trigonal CsF6NaSe in P312, No. 149, under biaxial strain of -1% in the (0001) plane; DD-r2SCANH; calculated minimum vertical band gap: 8.668 eV
cubic Co2PbSc in Fm-3m, No. 225; PET-OMat-S (machine-learned potential) (remark: without LO-TO splitting); ω_max(Γ): 237 cm^-1
cubic Cd2Ge in Fm-3m, No. 225; LDA; density of states within about 0.2 eV of the Fermi energy: 0.243 states/eV per atom; mean carrier speed at the Fermi energy: 9.700 10⁵ m/s; Voigt–Reuss–Hill shear modulus: 10.55 GPa; isotropic Young's modulus in the Voigt–Reuss–Hill (VRH) scheme: 30.00 GPa; C11: 74.58 GPa; C12: 57.79 GPa
orthorhombic Co3HfIn3Zn3Zr2 in Imm2, No. 44, under biaxial strain of +0.5% in the (001) plane; PET-MAD-S 1.6 (machine-learned potential); cell volume per atom: 16.2 Å³/atom
rhombohedral C5Mo2Si3 in R3m, No. 160, uniaxially strained by -1.5% along [0001]; SevenNet-l3i5 (machine-learned potential); lowest ω_opt(Γ) (< 0 if imaginary): 59.03 cm^-1
trigonal Au3RbS2 in P-3m1, No. 164; PBEsol+D3(BJ); cell volume per atom: 24.1 Å³/atom
hexagonal Ni2PdSn in P63/mmc, No. 194; r2SCAN; theoretical density: 9.876 g cm⁻³; average nearest-neighbor distance: 2.471 angstrom; a: 4.180 angstrom; cell parameter along the c axis: 7.613 angstrom; mean bond length between the Pd site and its 8 nearest neighbours: 2.672 angstrom
orthorhombic C2Ge2Pb3Sn in Pmm2, No. 25; rMS-RPBEl; density of states within about 0.2 eV of the Fermi energy: 0.268 states/eV per atom
trigonal GeS3TeZr in P3m1, No. 156; rVV10 (remark: without LO-TO splitting); ω_max(Γ): 331 cm^-1
tetragonal Ge2LaPt2 in I4/mmm, No. 139; HSE06; lowest ω_opt(Γ) (< 0 if imaginary): -48.24 cm^-1
tetragonal Ga2S8Zn5 in I-4m2, No. 119; PBEsol; static refractive index n(0) averaged over directions: 2.499
tetragonal Nb2Ti in I4/mmm, No. 139; rev-vdW-DF2; density of states within about 0.4 eV of the Fermi energy: 1.582 states/eV per atom